Calculated properties

Formula & Symmetry & Case & Theory & Remark & Substitution energy [eV] \\
\hline
Ge2InSbSe5 & P3m1 & Pb substituting for Sb, 1 in 4 & rev-vdW-DF2 & doubtful & -0.8 \\
PtBiSb & No. 146 & In$_\text{Sb}$ (site 2 of 2), 1 in 8 & TPSS & doubtful: it includes the strain energy of another functional's geometry & 0.5 \\
La$_2$Bi & No. 139 & Ta$_\text{La}$ (5-fold site), 1 in 20 & PET-MAD-S 1.6 (machine-learned potential) & - & 4.5 \\
CoCr$_2$O$_4$ & No. 141 & In$_\text{Co}$, 1 in 4 & r²SCAN & - & 0.8 \\
GeSi$_3$ & No. 148 & As$_\text{Ge}$, 1 in 8 & PBE & - & 0.1 \\
Li$_3$PS$_4$ & No. 42 & Si$_\text{P}$, under -0.75% of biaxial strain in the (110) plane (on the ordered crystal's own axes), 1 in 4 & PBE+D3(BJ) & doubtful: it includes the strain energy of another functional's geometry & 0.1 \\
B20 CoSi & - & Pt$_\text{Co}$, 1 in 16 & PBE & doubtful & 0.6 \\
Sn$_3$GeO$_8$ & No. 3 & Ga$_\text{Sn}$ (site 1 of 3), 1 in 6 & SevenNet-0 (machine-learned potential) & - & 1.0 \\
Na$_2$PdC$_2$ & No. 164 & As$_\text{C}$, 1 in 12 & r²SCAN & doubtful & 1.9 \\
Sr$_2$PdO$_3$ & No. 71 & Fe$_\text{Pd}$, 1 in 5 & LAK & doubtful: it includes the strain energy of another functional's geometry & -1.6 \\
Ni$_5$Au$_7$AgIn$_3$ & No. 38 & Ga$_\text{In}$ (next to 10 Au and 2 Ni), 1 in 6 & PET-OMAD-S (machine-learned potential) & - & -0.1 \\
Sc$_2$AgGeN$_4$ & No. 187 & Mo$_\text{Sc}$, 1 in 8 & PBEsol & doubtful & 1.7 \\